r2SCAN+rVV10 run on TiWO4 (C2/m), (221) surface (remark: perhaps lowered by a distortion) finished: γ_surf = 1.76 J/m²
PBEsol run on hexagonal SrNi2Ge (P63/mmc) finished: smallest unscreened plasma frequency for any polarisation direction = 1.79 eV, ωp (maximum over directions) = 6.37 eV, root-mean-square Fermi speed ⟨v_F²⟩^(1/2) = 5.89 10⁵ m/s, resistivity × mean free path (ρλ) = 10.7 10⁻¹⁶ Ω m², resistivity times electron mean free path along the axis where the product is smallest = 7.5 10⁻¹⁶ Ω m², ρλ figure of merit along the least favorable axis = 72.1 10⁻¹⁶ Ω m²
r2SCAN+U run on rhombohedral BeAlTiO3(BO3) (R3) finished: calculated density = 3.70 g/cc, signed distance to the hull of all other phases (positive above) = 92 meV per atom
perturbation theory (r2SCAN) run on MgTe9 (C2), temperature: 600, bands: hse06, carriers: holes, doping: 19 finished: ε∞ used in AMSET = 22.9
r²SCAN run on monoclinic ScSe2 (C2/m) finished: formation enthalpy = -1.54 eV per atom
r2SCAN+rVV10 run on cubic CsHgBr3(210) surface (Pm-3m) finished: γ_surf = 0.27 J/m²
r²SCAN run on monoclinic Hf2TiO6 (C2/c) finished: εs = 17.7
r²SCAN run on hexagonal Rh3AlBi2(10-10) surface (P-62m) finished: γ_surf = 0.76 J/m²
r²SCAN run on tetragonal PtAuGa4 (P4/mmm) finished: magnetization M = 0.00 Bohr magnetons per atom
r2SCAN+DMFT at 600 K with no U on the anions and a fixed double counting, paramagnetic, from the conductivity under 0.5 eV run on orthorhombic CsCo4As4 (Cmmm), double counting: fixed, bands: r2scan, kelvin: 600, wavelength: 5000 finished: plasma energy from the DMFT conductivity integrated up to 0.5 eV = 2.50 eV
r²SCAN run on tetragonal Fe3Ni (P4/mmm) finished: cell volume per atom = 11.6 Å3/atom
r²SCAN run on tetragonal Sc5N4F (I4/m) finished: cell volume per atom = 11.6 Å3/atom
r²SCAN run on tetragonal Ag2AuGe2Si3P6 (I-42m), temperature: 300 finished: lattice thermal conductivity along the most conductive direction at 300 K (BTE, r2SCAN) = 0.75 W/m·K, isotopically pure average lattice thermal conductivity at 300 K (r2SCAN, BTE) = 0.75 W/m·K, four-phonon scattering fraction for heat-carrying modes at 300 K from the Boltzmann transport equation with r2SCAN = 22.6 %, phonon mean free path at 50% cumulative lattice thermal conductivity at 300 K (BTE, r2SCAN) = 6.8 nm, lattice thermal conductivity along the a axis at 300 K from the Boltzmann transport equation with r2SCAN = 0.74 W/m·K, κph(300 K) parallel to b from the Peierls–Boltzmann equation at the r²SCAN level = 0.74 W/m·K
PBEsol, with HSE06's band energies run on monoclinic ordered BeTe0.8S0.2 (Cc) finished: acoustic-phonon contribution to the hole resistivity, to the nearest 5% = 10 %, momentum relaxation time τm for holes = 150 fs, hole mobility along the highest-mobility axis (full matrix elements) = 770 cm²/Vs, abs(S) at nh = 10¹⁸ cm⁻³ (same model) = 350 μV/K, density of states effective mass m*d of holes from HSE06 bands = 0.48 m0, hole mobility weighted by the density-of-states effective mass to the power 3/2 = 170 cm²/Vs
r²SCAN run on calcite-type ScBO3 (R-3c) finished: orientationally averaged coefficient of linear thermal expansion αL at 300 K from fully quasiharmonic r²SCAN calculations = 5.1 ppm/K, absolute ratio of negative- to positive-Grüneisen mode contributions to thermal expansion at 300 K, calculated with r²SCAN = 4 % [experiment: linear thermal expansion coefficient = 9.72 10⁻⁶/K (calcite type, along c, 298 K)]
rev-vdW-DF2 run on tetragonal BaPt(CN)4 (P4/mcc) finished: calculated density = 3.45 g/cc, signed distance to the hull of all other phases (positive above) = 156 meV per atom
LDA run on rhombohedral Y2AsBr2 (R-3m) finished: bulk modulus = 34 GPa
r²SCAN run on monoclinic Cu2CdSnSe2S2 (C2) finished: G = 24 GPa, E = 64 GPa
r2SCAN+rVV10 run on trigonal NiPtS2Br2 (P-3m1) (remark: the magnetic order is undecided) finished: site magnetic moment (max.) = 1.52 μB, saturation magnetization = 0.18 T, ferromagnetic stabilization energy relative to the lowest competing magnetic order = 0.0 meV per magnetic atom
HSE06 with spin-orbit coupling run on tetragonal Hg2PoTe (I-42d) finished: Eg (HSE06+SOC) = 0.00 eV, signed inversion gap at the HSE06 level (positive if normal, negative if inverted) = -1.44 eV, topological bandgap Eg,topo (HSE06) = 0.00 eV
Boltzmann equation in PET-MAD, on a structure that the potential relaxed and DFT didn't, with Hf's mass set to 27 run on trigonal HfAl4C4 (P-3m1), temperature: 300, mass of: Hf, mass: 27.0 (remark: without scattering by electrons) finished: b-axis lattice thermal conductivity κ_lat at 300 K with mass substitution on one element (machine-learned interatomic potential, phonon BTE) = 41.01 W/m·K, MLIP-based κph parallel to c at 300 K from the Peierls–Boltzmann equation, with one element assigned a different atomic mass = 27.70 W/m·K
the Boltzmann equation for a metal (r2SCAN, scaled by Ziman's formula, with PBEsol's spin-orbit correction) run on cubic BaTaO3 (Pm-3m), spin-orbit: if heavy finished: Ziman resistivity ρe-ph at T = 77 K = 0.74 μΩ-cm
r2SCAN+U run on orthorhombic Ni4Nb2O9 (Pbcn) finished: formation enthalpy = -2.07 eV per atom
r²SCAN run on Zn3GaAl4 (R-3m) finished: root-mean-square Fermi speed ⟨v_F²⟩^(1/2) = 14.18 10⁵ m/s, plasma frequency along the a axis = 10.31 eV, intraband plasma frequency for b-axis polarisation = 10.31 eV, plasma frequency ωp along c = 11.00 eV